First-principles data

Formula	Case	Theory	Remark	E_bind (free H and F atom reference, >0 = bound), q = +1 in both initial and final states [eV]
regular Si-Si bond with added H and F near the interface of SiO2 on Si(001) (model 3)	1.6 Å on the silicon side of interface no. 1	r2SCAN	one site in one model; the defect moves or rebonds away from this site; its depth differs with its charge; not checked against measurements	7.71